LDA run on GaNbO4 (space group P-4m2) finished: calculated smallest valence-to-conduction band gap at the same k-point = 2.376 eV
HSE run on trigonal Zn₃Hg₃S₅Se (space group P3m1) finished: calculated smallest valence-to-conduction band gap at the same k-point = 0.603 eV
HSE run on cubic PbSiO₃ (space group Pm3̄m), +4.5% shear strain between [001] and [110] finished: calculated smallest valence-to-conduction band gap at the same k-point = 4.266 eV
r2SCAN+rVV10 run on Ga2YBN4 (space group P3m1) finished: calculated smallest valence-to-conduction band gap at the same k-point = 1.980 eV
r²SCAN run on monoclinic Sb₂O₅ (space group P2₁/c), at 2.5 GPa finished: calculated smallest valence-to-conduction band gap at the same k-point = 1.144 eV
GW (G0W0 from PBE) run on trigonal ScGe₂SbTe₅ (space group P3m1) finished: calculated smallest valence-to-conduction band gap at the same k-point = 0.582 eV
GGA-PBE run on monoclinic ordered Sc₀.₈₇₅In₀.₁₂₅N (space group C2/m), -0.5% biaxial strain in the (010) plane finished: calculated smallest valence-to-conduction band gap at the same k-point = 0.461 eV
HSE run on monoclinic ZrCe₃O₈ (space group C2/m), at 10 GPa finished: calculated smallest valence-to-conduction band gap at the same k-point = 3.917 eV